Simulation summary

Formula & System & Functional & Remark & Result \\
\hline
otherwise H-covered Si(001)-2×1 & reaction Ga(C2H5)3(g) → Ga(C2H5)2* + C2H5* (dissociative adsorption) at the two atoms of one dimer (bare Si and bare Si), 2.36 nm² cell & HSE06-D3(BJ)//r2SCAN+rVV10 with a ωB97M-V cluster correction & not checked against measurements & adsorption energy of the reactant before it reacts (negative values mean binding) -1.04 eV; E_rxn (product vs. separated reactants) -3.25 eV \\
amorphous InGaZnO4 with an areal OH density of 6.9 groups/nm² & reaction O-ZrCl3* + H2O → O-ZrCl2(OH)* + HCl (co-reactant's ligand exchange; following O-H* + ZrCl4 → O-ZrCl3* + HCl; the grafted Zr is bonded to one O and one OH of the surface), A = 1.16 nm² per surface cell & rev-vdW-DF2//r2SCAN+rVV10 & not checked against measurements; one patch of a glass that a learned potential made; the reference surface relaxed to a lower form & adsorption energy of the reactant before it reacts (negative values mean binding) -0.88 eV; energy of the separated products relative to the separated reactants, at the best site found 0.31 eV \\